Simulation summary

With MACE-MPA-0 (machine-learned potential), we obtain for Ca1 Ge2 Pd2 (No. 139) an E<sub>form</sub> of -0.7 eV/atom.
With PBEsol, we obtain for Al1 F12 Ga3 (No. 229) an E<sub>form</sub> of -2.8 eV/atom.